Computed values

According to HSE, interstitial B in 4H-SiC [P63mc] (4H polytype, charge 0, spin 1/2, about Cs symmetry, nucleus: C with 4 Si at 1.88 to 1.91 Å, 2.99 Å from the atom with the most spin) (remark: this charge is never the stable one) has a smallest-magnitude principal component of the carbon-13 HFC tensor of 9.99 MHz, an intermediate-magnitude principal value of the ¹³C hyperfine tensor of 10.1 MHz, a principal ¹³C hyperfine coupling constant of largest magnitude of 13.0 MHz and a core-polarization contribution to the ¹³C isotropic hyperfine coupling constant of -0.01 MHz.